Computed values

RuNi8 [I4/mmm], neutral Ru-on-Ni antisite (next to 11 Ni and 1 Ru), 27-atom cell by r2SCAN => mean outward NN displacement Δr around the defect 0.017 Å, maximum atomic displacement in the host lattice 0.021 Å
tetragonal In5N2P2Sb (100) [#119], 5.9 Å film by r2SCAN => average DOS within approximately ±0.2 eV of the Fermi level 0.117 states/eV per atom
monoclinic In5P2As2Sb [#8] by PBEsol => cell volume per atom 28.2 Å3/atom
trigonal TaSn2Pt2Se10 [#164], Ta_Sn^× center, 45-atom cell by r2SCAN+D3(BJ) => average DOS within approximately ±0.4 eV of the Fermi level 0.223 states/eV per atom
trigonal SrAg2S2 [#164] by HLE17 => me* 0.25 mₑ
tetragonal La2Zn4Al3Si [#115], V_Al^× center (5-fold site), 40-atom cell, from the pure elements by HSE06 (remark: doubtful: it includes the strain energy of another functional's geometry) => defect formation energy 1.19 eV
hexagonal ScAgSn [#186] by HSE06 => calculated bandgap 0.00 eV
trigonal Ba3Sn2BiO9 [#164] by LDA => average DOS within approximately ±0.4 eV of the Fermi level 0.087 states/eV per atom
monoclinic LaPdGa2Si [#5], In_Si center, 1 in 5 by PBEsol => average DOS within approximately ±0.4 eV of the Fermi level 0.317 states/eV per atom
orthorhombic Sr2Au2Al (100) [#43], 5.4 Å film by r2SCAN => average nearest-neighbor distance 2.793 Å, vertical distance between the film's topmost and bottommost nuclei 4.720 Å, shortest interatomic distance 2.530 Å
tetragonal FeWO4Cl [#129], V_W^× center, 28-atom cell by PBEsol+DMFT (remark: not the ground state) => largest local d moment surviving at long times in the paramagnet 3.287 Bohr magnetons, largest unscreened (instantaneous) d-shell local moment 3.489 Bohr magnetons
orthorhombic Sc4Sb3Te [#65], Y_Sc center (next to 5 Sb and 1 Te), 1 in 16 by PBEsol => ΔE_sub -0.33 eV
trigonal BaRuV2O8 (10-10) [#164], 9.5 Å film by PBEsol => magnetization M 0.17 μB per atom
tetragonal Mg3BN3 [#123] by PET-MAD-S 1.6 (machine-learned potential) => formation enthalpy -1.02 eV atom⁻¹
orthorhombic InBPAs [#25], V_In^× center, 32-atom cell by r2SCAN => average DOS within approximately ±0.4 eV of the Fermi level 0.158 states/eV per atom
cubic ordered Ba0.75Ca0.25 [#225], Ca_i^× center, 32-atom cell by r2SCAN => average DOS within approximately ±0.4 eV of the Fermi level 1.420 states/eV per atom
monoclinic Hg2Zn3SeS3Te [#6] by OFR2 (remark: doubtful: it includes the strain energy of another functional's geometry) => formation enthalpy -0.48 eV atom⁻¹
orthorhombic SnGeSi (010) [#74], 4.2 Å film, hydrogen-capped by HSE06 => calculated bandgap 1.20 eV
triclinic Ca10N4Se3S [#1] by HSE06 => calculated bandgap 2.15 eV
rhombohedral Zr3Mo3N4 [#155], V_N^× center (site 2 of 2), 40-atom cell, from the pure elements by PBEsol => defect formation energy 2.86 eV
β-SiC, Te_Si center, 1 in 16 by HSE06 (remark: doubtful: it includes the strain energy of another functional's geometry) => ΔE_sub 7.36 eV
orthorhombic AgAlS2 (010) [#33], 15.7 Å film by LDA => electron affinity χ 4.33 eV
tetragonal Co3PtNi2 (001) [#141], 21.0 Å film by PBEsol => surface formation energy 2.88 J/m2
trigonal Zr3Ti3SiAs2 [#157] by HISS => average DOS within approximately ±0.4 eV of the Fermi level 0.315 states/eV per atom
Nb6Zn7 [R-3m], Ta substituting for Nb (15-fold site), 1 in 24 by SOGGA => average DOS within approximately ±0.4 eV of the Fermi level 0.672 states/eV per atom
trigonal Pt7Ag2 (0001) [#162], 13.8 Å film by r2SCAN => average nearest-neighbor distance 2.758 Å, vertical distance between the film's topmost and bottommost nuclei 11.62 Å, shortest interatomic distance 2.720 Å
GaAlS2Se [Cm], Si substituting for Al, 1 in 6 by PBEsol => ΔE_sub 2.55 eV
tetragonal SrMgPd5P2 [#123], Mg_Sr^× center, 36-atom cell by HSE06 => average DOS within approximately ±0.4 eV of the Fermi level 0.216 states/eV per atom
cubic Ba2SrSeO6 [#225], Br_O center, 1 in 24 by PBEsol => total spin moment per cell 1 Bohr magnetons, max. atomic spin moment ms 0.143 Bohr magnetons
monoclinic Zr2TiS6 [#12], two-dimensional crystal, 1 layer by PET-MAD-S 1.6+D3(BJ) (machine-learned potential) => cleavage energy 0.39 J/m2
trigonal Pb3Mn3P2TeO14 [#150], Te_Pb^× center, 46-atom cell by PBEsol (remark: not the ground state) => total spin moment per cell 30 Bohr magnetons, max. atomic spin moment ms 4.083 Bohr magnetons
monoclinic Ge2Si3C2 [#8], V_C^× center (site 2 of 4), 42-atom cell, from the pure elements by PET-OMat-S (machine-learned potential) => defect formation energy -0.35 eV